Simulation summary

Calculations on tantalum niobium tungsten silicide (TaNb2W2Si10) [Fmmm] with rMGGAC yield a near-Fermi-level density of states (DOS, window half-width ≈ 0.4 eV) of 0.209 states/eV per atom.

With r²SCAN+SOC, we obtain for Ti-site vanadium in Ti-Nb-Co compound TiNbCo6 [Fm-3m] (site fraction 1/4) a near-Fermi-level density of states (DOS, window half-width ≈ 0.4 eV) of 0.929 states/eV per atom.

With r2SCAN, we obtain for a Te_Se center (site 1 of 3) in Sc6SbSe5 [C2/m] (site fraction 1/20) a near-Fermi-level density of states (DOS, window half-width ≈ 0.4 eV) of 0.585 states/eV per atom.

With r²SCAN+SOC, we obtain for a V_W^{0} center in W-Al compound WAl3 [Pmm2] (32-atom simulation cell) a near-Fermi-level density of states (DOS, window half-width ≈ 0.4 eV) of 0.276 states/eV per atom.

With HSE06, we obtain for ZrIn6 [Fm-3m] a near-Fermi-level density of states (DOS, window half-width ≈ 0.4 eV) of 0.478 states/eV per atom.

With r2SCAN, we obtain for tantalum cobalt germanide (TaCo6Ge6) [P6/mmm] a near-Fermi-level density of states (DOS, window half-width ≈ 0.4 eV) of 0.586 states/eV per atom.

Calculations on a Hf_Al center (12-fold site) in epsilon-Fe5Al8 (site fraction 1/16) with PBEsol yield a near-Fermi-level density of states (DOS, window half-width ≈ 0.4 eV) of 0.649 states/eV per atom, a spin polarization ratio near the Fermi energy of -45.97 %, a cell spin magnetic moment of 13.69 μ_B and a highest spin moment of any atom of 1.762 μ_B.

Calculations on a V_Cu^{0} center (site 1 of 4) in Rh-Pt-Cu compound RhPt2Cu8 [C2/m] (33-atom simulation cell) with HSE06 yield a near-Fermi-level density of states (DOS, window half-width ≈ 0.4 eV) of 0.272 states/eV per atom.

Calculations on BaMg2AuZn [I4mm] with HSE06 yield a near-Fermi-level density of states (DOS, window half-width ≈ 0.4 eV) of 0.563 states/eV per atom.

Calculations on a Fe_Co center in Co-Pt compound CoPt3 [I4/mmm] (site fraction 1/8) with r2SCAN yield a near-Fermi-level density of states (DOS, window half-width ≈ 0.4 eV) of 0.979 states/eV per atom, a spin polarization ratio near the Fermi energy of -23.08 %, a cell spin magnetic moment of 25.08 μ_B and a highest spin moment of any atom of 3.456 μ_B.

Calculations on the Ba-Sr-Zn-Ga compound Ba5SrZn6Ga2 [P1] (far configuration) with HISS yield a near-Fermi-level density of states (DOS, window half-width ≈ 0.4 eV) of 0.672 states/eV per atom.

With HSE06, we obtain for In4N3As [Pmm2] a near-Fermi-level density of states (DOS, window half-width ≈ 0.4 eV) of 0.055 states/eV per atom.

Calculations on a S_P center in Nb4InC2P [P-6m2] (site fraction 1/4) with rVV10 yield a near-Fermi-level density of states (DOS, window half-width ≈ 0.4 eV) of 0.441 states/eV per atom.

Calculations on a V_Hf^{0} center in hafnium rhodium silicide (HfRhSi) [Pnma] (24-atom simulation cell) with PBEsol yield a near-Fermi-level density of states (DOS, window half-width ≈ 0.4 eV) of 0.602 states/eV per atom.

Calculations on CuCo2Sn2 [P2/c] with PBEsol (remark: doubtful: it relaxed to a cell whose proportions differ from the given one's by over 8%) yield a near-Fermi-level density of states (DOS, window half-width ≈ 0.4 eV) of 0.698 states/eV per atom, a spin polarization ratio near the Fermi energy of -12.75 % and a highest spin moment of any atom of 0.413 μ_B.

Calculations on an Ag_Ni center in Co-Ni-Cu-Al compound CoNi2CuAl4 [R-3m] (site fraction 1/8) with HSE06 yield a near-Fermi-level density of states (DOS, window half-width ≈ 0.4 eV) of 0.278 states/eV per atom.

With HSE06, we obtain for an In_Si center (site 4 of 7) in GeSi7C7Sn [P3m1] (site fraction 1/21) a near-Fermi-level density of states (DOS, window half-width ≈ 0.4 eV) of 0.051 states/eV per atom.

With mBEEF, we obtain for an Y_Ti center in titanium carbide (Ti2C) [Fd-3m] (site fraction 1/32) a near-Fermi-level density of states (DOS, window half-width ≈ 0.4 eV) of 0.514 states/eV per atom.

With HSE06, we obtain for a Sr_Zr center (6-fold site) in Zr3AlC2 MAX phase (site fraction 1/18) a near-Fermi-level density of states (DOS, window half-width ≈ 0.4 eV) of 0.237 states/eV per atom.

Calculations on a Bi_Si center in iron silicide (Fe2Si) [P-3m1] (site fraction 1/12) with HSE06 yield a near-Fermi-level density of states (DOS, window half-width ≈ 0.4 eV) of 0.366 states/eV per atom, a spin polarization ratio near the Fermi energy of -47.10 %, a cell spin magnetic moment of 57.35 μ_B and a highest spin moment of any atom of 3.050 μ_B.

With PBEsol, we obtain for an In_Po center in PoSe3 [Im-3m] (site fraction 1/16) (remark: doubtful: the k-mesh, or the interpolation on it, may be too coarse) a near-Fermi-level density of states (DOS, window half-width ≈ 0.4 eV) of 0.421 states/eV per atom.

Calculations on a S_C center (site 1 of 4) in Si2C [Cm] (site fraction 1/12) with mBEEF yield a near-Fermi-level density of states (DOS, window half-width ≈ 0.4 eV) of 0.044 states/eV per atom.

Calculations on Ti2ZnN [P63/mmc] with optPBE-vdW yield a near-Fermi-level density of states (DOS, window half-width ≈ 0.4 eV) of 0.578 states/eV per atom.

Calculations on a Zn_Ag center in platinum silver boride (Pt2AgB) [P21/m] (site fraction 1/8) with r2SCAN yield a near-Fermi-level density of states (DOS, window half-width ≈ 0.4 eV) of 0.241 states/eV per atom.